First-principles data

clean anatase-TiO2(101) slab, surface Ti atom (bonded to 5 O, and to Cl of the adsorbate; 0.8 Å below the adsorbate-free surface's top heavy atom; one of 3 alike) beside intact adsorbed ZrCl4, coverage 0.86 per nm² by PBEsol ΔSCF on r2SCAN+rVV10 geometries (remark: its lab check passed, but had no case like this; its calibration, in a metal, may not carry over; less sure, as electrons probably drifted into a level that the hole pulls down; less sure for a transition metal in a compound) → core-level Ti 2p3/2 binding energy (from the vacuum level of the adsorbate-free surface, calibrated to one measured line) 462.95 eV